Simulation summary

Ca2Zn3Ga4Sn [C222], Cd substituting for Zn (8-fold site), 1 in 9
functional: hybrid DFT (HSE06)
density of states within about 0.4 eV of the Fermi level: 0.203 states/eV per atom

In4NP3, (11-20) thin film, approximately 10 Å thick
functional: HISS
calculated smallest direct gap: 1.615 eV

In2GaP2As [Cm], (010) face, 8.2 Å thick layer
functional: hybrid DFT (HSE06)
electron affinity: 3.66 eV

WMoGe2Si2 [P4/mmm], neutral Mo vacancy, 24-atom cell
functional: hybrid DFT (HSE06)
density of states within about 0.4 eV of the Fermi level: 0.134 states/eV per atom